Simulation summary

[PET-OMat-S (machine-learned potential)] Zr4TiMoN6 (Amm2): arithmetic mean of the Voigt and Reuss shear moduli = 126.3 GPa, polycrystalline Young's modulus (Hill) = 322.5 GPa, Voigt-Reuss-Hill Poisson ratio ν_VRH = 0.277, longitudinal wave velocity of the polycrystalline aggregate = 7.512 km/s, polycrystalline shear wave velocity = 4.175 km/s, Debye temperature from elastic constants = 616.6 K
[rSCAN] Ta8Pt (I4/mmm): computed band gap = 0.0 eV
[PET-OMAD-S (machine-learned potential)] ordered InP0.875Sb0.125 (P-4m2): frequency of the lowest Γ-point optical mode (negative values denote imaginary frequencies) = 51.34 cm^-1
[r²SCAN] AgCd2GaO4 (Ama2): E_f = -1.2 eV per atom
[GGA-PBEsol] CaCdC2O6 (R-3): energy at which optical absorption first reaches 10 per micrometre = 4.975 eV, power reflection coefficient at 589 nm = 8.430 %, real part of the complex refractive index at 589 nm = 1.818, extinction coefficient κ (λ = 589 nm) = 0.000, real part of the complex refractive index at 193 nm = 2.249, extinction coefficient κ (λ = 193 nm) = 0.666
[SOGGA11] ordered Mo0.75W0.25O3 (Cm) (remark: doubtful): electron band mass = 0.94 mₑ
[PBEsol+DMFT] Re5FeCo4 (P4/mmm): computed band gap = 0.0 eV
[SevenNet-l3i5 (machine-learned potential)] Ni7Al (I4/mmm): frequency of the lowest Γ-point optical mode (negative values denote imaginary frequencies) = 141.3 cm^-1
[GGA-PBEsol] Pt2Cu (Fd-3m): average volume per atom = 16 Å³/atom
[revM11] ordered Mg0.5Cd0.5Te (Amm2), +2% [010] uniaxial strain: energy at which optical absorption first reaches 10 per micrometre = 6.476 eV, power reflection coefficient at 589 nm = 10.83 %, real part of the complex refractive index at 589 nm = 1.981, extinction coefficient κ (λ = 589 nm) = 0.000, real part of the complex refractive index at 193 nm = 2.666, extinction coefficient κ (λ = 193 nm) = 0.097
[r²SCAN] Sc4Au3Cu (P4/mmm), under biaxial strain of +1.5% in the (001) plane: computed band gap = 0.0 eV
[r²SCAN] Ni5Cu3 (Cmmm): density of states N(E) averaged over approximately EF ± 0.2 eV = 0.868 states/eV per atom, spin polarisation in the vicinity of the Fermi level = -62.81 %, maximum spin magnetic moment on a single atom = 0.678 Bohr magnetons
[r²SCAN] ordered ZrTa1.5Nb0.5N (P4mm), under biaxial strain of -0.8% in the (001) plane: density of states N(E) averaged over approximately EF ± 0.2 eV = 0.614 states/eV per atom, energy difference ΔE with respect to the unstrained lattice = 1.974 meV per atom, mean in-plane stress σ∥ (positive = tensile) = -2.628 GPa
[LDA (VWN)] FeRh4In5 (P4/mmm) (remark: doubtful): magnetic moment per atom = 0.2 μB per atom
[MACE-MPA-0 (machine-learned potential)] Ti2Rh2GaAl (P-6m2) (remark: without LO-TO splitting): highest optical phonon frequency at Γ = 308 cm^-1
[r²SCAN] GeSi3C3 (R3m), at 2.5 GPa: density of states N(E) averaged over approximately EF ± 0.4 eV = 0.165 states/eV per atom
[r²SCAN+rVV10] silver thiogallate (R-3m): computed band gap = 1.2 eV; vs observed: AgGaS2 (chalcopyrite, I-42d): band gap 2.55 eV
[r²SCAN] Co2Cu5Ni5 (C2/m): mass density = 9.209 g/cm3, mean distance to the closest neighbouring atom = 2.458 Å, a-axis length = 10.61 Å, b-axis length = 3.450 Å, lattice constant c = 8.017 Å, β (conventional cell) = 116.3 deg
[GGA-PBEsol] Ti2CoPt2CuAl2 (P-4m2), +1.5% shear strain between [001] and [100] (remark: not the ground state): density of states N(E) averaged over approximately EF ± 0.2 eV = 0.552 states/eV per atom, spin polarisation in the vicinity of the Fermi level = -14.50 %, maximum spin magnetic moment on a single atom = 1.375 Bohr magnetons, energy difference ΔE with respect to the unstrained lattice = 1.045 meV per atom, τ = 1.590 GPa
[GGA-PBEsol] CrMoAs2 (Pmc2_1), at 8 GPa: density of states N(E) averaged over approximately EF ± 0.2 eV = 0.783 states/eV per atom
[SevenNet-l3i5+D3(BJ) (machine-learned potential)] TCNE (P2_1/c): average volume per atom = 15 Å³/atom
[PBEsol+U] HgGaF5 (Immm): directional harmonic mean hole mass ⟨1/mh*⟩⁻¹ = 1.545 mₑ
[rMS-RPBEl] MoH3F3 (R3m), at 8 GPa: computed band gap = 3.0 eV
[PBEsol+D3(BJ)] CsZnP (P-6m2), -1.6% uniaxial strain along [1-100]: average volume per atom = 26 Å³/atom
[HSE] Fe2CoNiGe8 (Immm), +1.6% biaxial strain in the (010) plane, other dimensions held: computed band gap = 0.0 eV
[r²SCAN+D3(BJ)] beta-arsenic tritelluride (R-3m), +2.4% [0001] uniaxial strain: energy difference ΔE with respect to the unstrained lattice = 1.236 meV per atom, uniaxial stress (tension positive) = 0.602 GPa
[r²SCAN] Pb3ZrTi2O9 (P4/mmm), at 1.5 GPa: a-axis length = 4.023 Å, lattice constant c = 11.95 Å, mass density = 8.175 g/cm3, mean distance to the closest neighbouring atom = 2.131 Å, shortest Zr–neighbor distance in the first coordination shell = 2.012 Å, d_max from Zr to its first coordination shell = 2.127 Å
[HSE] In3GaAl3P7 (R3m), under biaxial strain of +1% in the (0001) plane: a-axis length = 4.034 Å, lattice constant c = 68.31 Å, mass density = 3.684 g/cm3, mean distance to the closest neighbouring atom = 2.415 Å, shortest P–neighbor distance in the first coordination shell = 2.356 Å, d_max from P to its first coordination shell = 2.558 Å
[GGA-PBEsol] Mn3As2O8 (P-1) (remark: not the ground state): maximum spin magnetic moment on a single atom = 4.189 Bohr magnetons
[AM05] HgIrLi2 (I4/mmm): computed band gap = 0.0 eV
[vdW-DF-cx] LaMoSbO6 (P312): directional harmonic mean hole mass ⟨1/mh*⟩⁻¹ = 1.749 mₑ
[HSE] Pb4Cu4TeSSe4 (P-1), +2.4% biaxial strain in the (100) plane, other dimensions held: computed band gap = 0.7 eV